Calculated properties

orthorhombic Cu₄AgF₇ (Imm2) by DFT-r2SCAN => electron mass (along a) 5.0 m_e, electron mass (along b) 10 m_e, electron mass (along c) 23 m_e
MgFe2SnO6 (R3) by r2SCAN+U => electron mass (in the ab plane) 4.8 m_e, electron mass (along c) 22 m_e
Li2CdIrF8 (Cmmm) by DFT-r2SCAN => electron mass (along b) 29 m_e
tetragonal KRbCl₂F₈ (I-4) by DFT-r2SCAN => electron mass (in the ab plane) 3.9 m_e
Cs2PtU3O12 (R-3m) by DFT-r2SCAN => electron mass (in the ab plane) 14 m_e
Sr2ZnBiSb (Cmc21) by r2SCAN+rVV10 => electron mass (along a) 0.14 m_e, electron mass (along c) 0.29 m_e, electron mass (along b) 0.41 m_e
C3H2AgN3O2 (P21/c) by r2SCAN+rVV10 => electron mass (at 18° from c) 2.2 m_e, electron mass (along b) 4.2 m_e, electron mass (at 18° from the normal to the bc plane) 6.3 m_e
tetragonal Au₂BaF₈ (I-4) by DFT-r2SCAN => electron mass (in the ab plane) 11 m_e, electron mass (along c) 30 m_e
orthorhombic Ce₂Rb₂S₅ (Cmce) by r2SCAN+rVV10 => electron mass (along c) 14 m_e, electron mass (along b) 14 m_e
orthorhombic ZrInCuSe₂S (Cmcm) by DFT-r2SCAN => electron mass (along a) 0.27 m_e, electron mass (along c) 0.91 m_e, electron mass (along b) 1.9 m_e
triclinic C₁₆H₁₇N₃O₄ (P-1) by r2SCAN+rVV10 => electron mass (at 9° from b) 3.2 m_e, electron mass (at 10° from the normal to the bc plane) 36 m_e
triclinic C₁₆H₂₈O₂S₂Si₄ (P-1) by r2SCAN+rVV10 => electron mass (at 3° from b) 7.3 m_e, electron mass (at 24° from the normal to the bc plane) 44 m_e
triclinic C₁₈H₁₅FN₂O₂ (P-1) by r2SCAN+rVV10 => electron mass (at 18° from [1−1−1]) 5.2 m_e, electron mass (at 21° from [101]) 9.3 m_e, electron mass (at 17° from b) 21 m_e
triclinic CrZnP₂O₇ (P-1) by r2SCAN+U => electron mass (at 3° from the normal to the bc plane) 0.50 m_e, electron mass (at 20° from b) 0.51 m_e, electron mass (at 11° from [01−1]) 0.62 m_e
monoclinic GaLi₄SbO₆ (C2) by DFT-r2SCAN => electron mass (at 8° from c) 0.62 m_e, electron mass (across that direction) 0.50 m_e
rhombohedral Au₃K₂RbP₂ (R-3m) by r2SCAN+rVV10 => electron mass (in the ab plane) 0.23 m_e, electron mass (along c) 0.82 m_e
tetragonal Fr₂TeBr₄Cl₂ (I4/mmm) by r2SCAN+rVV10 => electron mass (in the ab plane) 0.43 m_e, electron mass (along c) 0.85 m_e
orthorhombic SmRbGeSe₄ (P2₁2₁2₁) by r2SCAN+rVV10 => electron mass (along b) 0.44 m_e, electron mass (along a) 2.0 m_e, electron mass (along c) 12 m_e
triclinic NpNiLi₂O₆ (P1) by r2SCAN+U => electron mass (at 5° from c) 1.8 m_e, electron mass (at 4° from a) 7.6 m_e, electron mass (at 3° from the normal to the ac plane) 14 m_e
CoMnAlO4 (P4122) by r2SCAN+U => electron mass (in the ab plane) 3.3 m_e
tetragonal CrGaSbO₆ (P4₂nm) by r2SCAN+U => electron mass (in the ab plane) 3.8 m_e
orthorhombic Ca₂SrSe₃ (Immm) by r2SCAN+rVV10 => electron mass (along a) 0.39 m_e, electron mass (along b) 0.40 m_e, electron mass (along c) 0.40 m_e
monoclinic C₁₀H₁₁ClO₃ (Cc) by r2SCAN+rVV10 => electron mass (at 8° from a) 4.3 m_e, electron mass (at 8° from the normal to the ab plane) 26 m_e, electron mass (along b) 38 m_e
monoclinic Sc₂TmCs₃Te₆ (C2/m) by r2SCAN+rVV10 => electron mass (along a) 0.50 m_e, electron mass (along b) 0.50 m_e, electron mass (normal to the ab plane) 0.76 m_e